Simulation summary

When an O atom (neighbours Zn at 1.96 Å (which has 3 O), In at 2.09 Å (5 O), In at 2.12 Å (5 O); 3.19 Å from the defect) at interstitial H (charge -1; as H on metal; nearest metals Zn at 1.6 Å, Zn at 1.7 Å, Ga at 3.7 Å, In at 3.8 Å and Zn at 3.9 Å) in amorphous InGaZnO4 of low density (4.75 g/cm³) is calculated with HSE06 ΔSCF on r²SCAN geometries (remark: not checked against measurements; a learned potential made the glass; usually not the lowest form at this charge; includes a lasting rearrangement of the glass; without the cell's charged background, about 0.2 eV higher per unit of positive charge), the O 1s binding energy relative to the average for oxygen in the defect-free film is -0.96 eV.